DFT results

compound; space group; system; measured; method; remark; computed bandgap energy [eV]
RbNa₂TeF; #123; -; -; DFT-HSE06; -; 2.2
ZnAl₂Te₄; #111; -; -; DD-PBE0; -; 2.2
MgZnO₂; #123; -; Mg0.5Zn0.5O (alloy): band gap 4.5 eV (film); SCAN; -; 2.2
Hf2ZrTeS4Se; Cm; -; -; rVV10; doubtful: the gap is so narrow that the bands may be crossed or inverted; 0.1
Zn₃Pb₃Se₅Te; #156; -; -; r²SCAN+SOC; -; 0.4
GaAlB₂Sb₄; #25; +3% biaxial strain in the (001) plane; -; DFT-HSE06; -; 0.5
BeO; #136; at 5 GPa; BeO (P63mc) at ambient pressure: band gap 10.5 eV (300 K, average over anisotropy); DFT-HSE06; -; 9.3
AlGaN₂; #115; 2 + 2 superlattice; -; evGW0@r²SCAN; -; 4.5
HfZrGe2O8; I-4; -; -; HSE12s; -; 6.3
Mg₂CdTe₂Se; #36; -; -; DD-r²SCANH; -; 3.3
SrBi₂HfO₆; #146; -; -; DFT-HSE06; -; 4.3
BaRuNiO₆; #149; -; -; SCAN+rVV10; -; 0.3
AuGaI4; I-4; on the lattice of AgGaI4; -; DFT-HSE06; -; 2.9
TiMoSTe₃; #8; -; -; DFT-HSE06; -; 0.4
Na₂O; #62; -; -; DFT-HSE06; -; 3.5
MgTi₂Rh; #99; at 6 GPa; -; HISS; -; 0.0
Ir₂PdCd₃; #65; -; -; DFT-HSE06; -; 0.0
AlB2-type YSi₂; -; +1.2% shear strain between [0001] and [1-100]; unstrained YSi2 (phase not stated): band gap 0 eV (metallic, no gap); MN15-L; -; 0.0
Hg₂ZnSe₃; #156; at 2 GPa; -; SOGGA; -; 0.0
CaWO₄; #13; -; -; DFT-PBEsol; -; 3.4
TiZr₃Mo₂C₃; #156; -; -; DFT (LDA); -; 0.0
Ba₄SeTe₃; #65; +1.6% biaxial strain in the (001) plane, other dimensions held; -; DFT (LDA); -; 1.5
Ir₂SbAsSe₂; #4; -0.75% uniaxial strain along [001]; -; DFT-HSE06; -; 1.7
Cu2HgSnSTe3; Cm; at 1.5 GPa; -; r²SCAN+SOC; -; 0.0